1. CaMn4O8 (C2/m): r²SCAN + spin-orbit coupling magnetic anisotropy constant K 1.30 MJ/m³, magnetocrystalline energy 0.34 meV per magnetic atom, magnetic anisotropy field HK 3.4 T, magnetic hardness parameter 1.33, theoretical (BH)_max 184 kJ/m³, spin magnetisation 0.96 T
2. RbMn(NO2)3 (#146): r²SCAN + spin-orbit coupling magnetic anisotropy constant K 0.022 MJ/m³, magnetocrystalline energy 0.019 meV per magnetic atom